Simulation summary

Task: estimate the DFT (PBEsol) result for As4 B2 Ga3 N1 (R3m, no. 160).
Answer: cell volume per atom 16.5 Å3/atom

As measured, Au1 Cu3 (Pm-3m) has a Debye temperature of 285 K (calorimetric, ordered). As measured, Au1 Cu3 (fcc, Fm-3m) has a Young's modulus of 114.74 GPa (polycrystal).
Q: What does EAM (force field) give for Au1 Cu3 (Pmmm, no. 47)?
A: The Voigt–Reuss–Hill shear modulus is 25.96 GPa, the VRH-averaged elastic modulus E is 72.61 GPa, the ν_VRH is 0.398, the longitudinal sound velocity v_l (polycrystalline) is 3.564 km s⁻¹, the S-wave velocity of the polycrystalline material is 1.464 km s⁻¹ and the Debye temperature from elastic constants is 208.3 K.